DFT results

formula & case & theory & remark & free energy rise between the two structures that determine the ωB97M-V barrier (25 °C) [kJ/mol] \\
\hline
aqueous-phase oxidation of SiH-Si at its Si-Si bond (corner site, H-passivated Si10 cluster, (111) model) by H2O2 with NH3 & 3 further explicit waters, etchant at 1 mol/L, its parts already together, multistep oxidation & B3LYP-D4/C-PCM & this method missed its lab check & 86.4 \\
oxidation of the Ge–H bond in the Ge cluster model GeH2(GeH3)-H by H2SO5 in aqueous solution & 3 further explicit waters, etchant at 1 mol/L, its parts already together, one-step oxidation & B3LYP-D4/C-PCM & this method missed its lab check; B3LYP-D4 and ωB97M-V disagree, so the saddle may be misplaced; ωB97M-V's barriers for Ge and SiGe are far above those from measured etch rates & 86.8 \\